DFT-r2SCAN run on NiAuGa4 (No. 123) finished: reflectance (450 nm) = 60 %, reflectance (550 nm) = 53 %, reflectance (633 nm) = 56 %, reflectance (650 nm) = 58 %
DFT-r2SCAN run on SrPd6Sb4 (No. 187) (remark: metallic, and in good metals electrons carry most of the heat) finished: bulk over shear modulus = 3.93, longitudinal sound speed = 4.04 km/s, transverse sound speed = 1.76 km/s, mean sound speed = 1.99 km/s, Debye temperature = 219 K, minimum lattice thermal conductivity = 0.57 W/(m K)